(110) surface of silicon with every outermost atom terminated by a single fluorine atom, etch step (*Si)(*SiF)SiF2 + F2(g) → (*Si)SiF3 + *SiF2 (F2 breaking the Si-Si chain bond; once the site has reacted with 1 F2), 1.25 nm² cell
functional: r²SCAN+rVV10
change in outward dipole moment per cell from the initial surface to the transition state: -0.04 e Å